DFT results

Task: estimate the r²SCAN result for ZnAu₂Pt (P4/mmm, no. 123).
Answer: zz component of the Pt electric-field-gradient tensor in its principal axis system -12.5 ×10²¹ V/m², electric field gradient asymmetry η at the platinum nucleus 0.00, zz component of the Au electric-field-gradient tensor in its principal axis system 14.1 ×10²¹ V/m², electric field gradient asymmetry η at the gold nucleus 0.95, absolute value of eQV_zz/h at the gold nucleus 186 MHz and Au NQR frequency ν_NQR (highest line) 106 MHz

Q: What does r²SCAN give for Pt6Zn8Al (R-3)?
A: The zz component of the Pt electric-field-gradient tensor in its principal axis system is 4.42 ×10²¹ V/m² and the electric field gradient asymmetry η at the platinum nucleus is 0.43.

Q: What does r²SCAN give for HfAu2 (I4/mmm)?
A: The absolute value of eQV_zz/h at the gold nucleus is 58.8 MHz and the Au NQR frequency ν_NQR (highest line) is 29.4 MHz.

Task: estimate the r2SCAN+rVV10 with HSE06 band edges result for Bi₁₂GeO₂₀(100) [I23] on top of SiC(100) [F-43m] (remark: this method missed its lab check).
Answer: conduction band discontinuity ΔE_c (positive if higher in the film) -0.36 eV

Task: estimate the r2SCAN+SOC result for electrons in rhombohedral Bi2Se3 (R-3m) (remark: The undoped crystal's own electrons and holes change the coefficient by 10 μV/K or more up to 10¹⁸ per cm³ at 300 K, up to 10¹⁹ at 600 K and up to 10¹⁹ at 900 K, and the second set's often at heavier doping and lower temperature too. Those values hang on the gap, and on giving electrons and holes the same relaxation time. r2SCAN usually makes a gap too narrow. HSE06 gives these bands a gap of 0.09 eV).
Answer: Seebeck coefficient at 900 K and a carrier concentration of 1e+18 cm⁻³ -22 uV/K and Seebeck coefficient at 900 K and a carrier concentration of 1e+19 cm⁻³ -65 uV/K

Q: What does r2SCAN+U give for OsAlCoO₆ (P-31c, no. 163)?
A: The zz component of the Al electric-field-gradient tensor in its principal axis system is 0.12 ×10²¹ V/m².

Task: estimate the r2SCAN+U+rVV10 shifted to the HSE06 gap result for Cs2NiI4 (P4/mmm).
Answer: ordinary refractive index at 589 nm 2.01 and c-axis refractive index at 589 nm 1.74

Task: estimate the r²SCAN result for Mo₄Y₂O₁₅ (P2₁/c, no. 14) (at 300 K).
Answer: four-phonon scattering as a percentage of all scattering of heat-carrying phonons 9 and wave-like tunneling share of κ_L in percent 30